First-principles data

| formula | symmetry | case | theory | remark | result |
|---|---|---|---|---|---|
| Cr₂AlC MAX phase | P6₃/mmc, No. 194 | nickel dissolved at low concentration | r²SCAN | it replaces Al | solution enthalpy at the solid solubility limit 1.23 eV; solute-induced volume change -2.3 Å³ per solute atom; impurity magnetic moment 0.4 μB |
| ScHf₄N₅ | I4/m, No. 87 | silicon dissolved at low concentration | r²SCAN | it replaces N | solution enthalpy at the solid solubility limit 3.63 eV; solute-induced volume change 13.9 Å³ per solute atom |
| D019 Mn₃Sn | - | ruthenium dissolved at low concentration | r²SCAN | it replaces Mn | solution enthalpy at the solid solubility limit 0.12 eV; solute-induced volume change -2.4 Å³ per solute atom; impurity magnetic moment 0.4 μB |
| D024 TiPd₃ | - | vanadium dissolved at low concentration | r²SCAN | it replaces Ti | solution enthalpy at the solid solubility limit -0.11 eV; solute-induced volume change 0.3 Å³ per solute atom; impurity magnetic moment 2.1 μB |
| Hf₂Ga₃ | Fdd2, No. 43 | indium dissolved at low concentration | r²SCAN | it replaces Ga | solution enthalpy at the solid solubility limit 0.51 eV; solute-induced volume change 7.2 Å³ per solute atom |
| Co₂B | I4/mcm, No. 140 | dilute F_B | r²SCAN | - | solution enthalpy at the solid solubility limit 5.47 eV; solute-induced volume change 6.5 Å³ per solute atom; impurity magnetic moment 0.1 μB |
| FeAl6 | Cmcm | dilute Cu solute | r²SCAN | it replaces Al | solution enthalpy at the solid solubility limit 0.16 eV; solute-induced volume change -3.8 Å³ per solute atom |
| NbN | Fm3̄m, No. 225 | bismuth dissolved at low concentration | r²SCAN | it replaces Nb | solution enthalpy at the solid solubility limit 4.54 eV; solute-induced volume change 16.8 Å³ per solute atom |
| Zr2Co2In | P4/mbm | dilute Cu solute | r²SCAN | it replaces Co | solution enthalpy at the solid solubility limit -0.06 eV; solute-induced volume change 0.6 Å³ per solute atom |
| Ti6C2O | P42/mnm | dilute Cu solute | r²SCAN | it replaces Ti | solution enthalpy at the solid solubility limit 2.70 eV; solute-induced volume change -1.0 Å³ per solute atom |
| ErCu₄Al₈ | I4/mmm, No. 139 | niobium dissolved at low concentration | r²SCAN | it replaces Al | solution enthalpy at the solid solubility limit 1.94 eV; solute-induced volume change 4.9 Å³ per solute atom |
| Ni₃Sn₄ | C2/m, No. 12 | titanium dissolved at low concentration | r²SCAN | it replaces Sn | solution enthalpy at the solid solubility limit 1.21 eV; solute-induced volume change -5.0 Å³ per solute atom |
| tetragonal Mo₅Si₃ | I4/mcm, No. 140 | tantalum dissolved at low concentration | r²SCAN | it replaces Mo | solution enthalpy at the solid solubility limit 0.04 eV; solute-induced volume change 2.4 Å³ per solute atom |
| rock-salt PrAs | - | hafnium dissolved at low concentration | r2SCAN+rVV10 | it replaces Pr | solution enthalpy at the solid solubility limit 0.25 eV; solute-induced volume change -20.1 Å³ per solute atom |
| YCu2 | Imma | dilute Si solute | r²SCAN | it replaces Cu | solution enthalpy at the solid solubility limit 0.28 eV; solute-induced volume change 0.2 Å³ per solute atom |
| ε-W₂C | - | dilute Mg_W | r²SCAN | - | solution enthalpy at the solid solubility limit 0.01 eV; solute-induced volume change 0.8 Å³ per solute atom |